First-principles data

Calculations on a Ga atom (bonded to 4 O; 3.83 Å from the defect) at an O vacancy (charge +2; the missing O was bonded to 1 In and 2 Ga; nearest metals Ga at 2.2 Å, In at 2.5 Å, Ga at 2.7 Å, Ga at 3.2 Å and In at 3.7 Å) in a-InGaZnO4 cooled at a rate of 3 × 10¹² K/s with r2SCAN (remark: such values missed their lab check; a learned potential made the glass; includes a lasting rearrangement of the glass) yield a quadrupole coupling C_Q of ⁷¹Ga of -23.4 MHz and a field-gradient asymmetry η of 0.69.